DFT results

| compound | symmetry | functional | result |
|---|---|---|---|
| cubic double perovskite Pb2ScSbO6 | - | HSE06 | energy of formation -1.85 eV per atom |
| LiMgIn2 | I4/mmm | r²SCAN | volume 21.4 Å³ per atom |
| AgNbO2F2 | Pc | HSE06 | theoretical least direct gap 4.05 eV |
| PbI4 | I4/mmm | rev-vdW-DF2 | theoretical band gap 0.00 eV |